Simulation summary

| formula | symmetry | system | method | volume change [%] |
|---|---|---|---|---|
| Ti3MoCu3 | R3m | at 4.5 GPa | r²SCAN | -3.040 |